Simulation summary

compound	space group	system	method	average outward displacement of the defect's nearest neighbors [angstrom]	maximum change in position of a host atom [angstrom]
EuLiPSe₄	No. 40	neutral vacancy on the Eu sublattice (V_Eu), 28 atoms per supercell	DFT (PBEsol)	0.008	0.569
BaO₆PdSb	No. 149	neutral vacancy on the O sublattice (V_O), 27 atoms per supercell	DFT (r2SCAN)	0.186	0.261